GLLB-SC predicts that Ba3SSe2 (Immm, #71) (+4.5% shear strain between [001] and [100]) has a calculated smallest direct gap of 4.170 eV.